| compound | space group | functional | calculated maximum gap around the Fermi energy [eV] | calculated E_LUMO − E_HOMO [eV] |
|---|---|---|---|---|
| CdMgSSe | P3m1 | revPBE | 1.680 | 1.680 |